DFT results

crystal & symmetry & theory & calculated density [g/cm³] & ΔE vs. competing phases [meV atom⁻¹] \\
\hline
Na2CoAlO4 & C2/m & r2SCAN+U & 4.35 & 11 \\
Co$_3$I$_8$Li$_2$ & R$\bar{3}$m & r2SCAN+U & 4.80 & 54 \\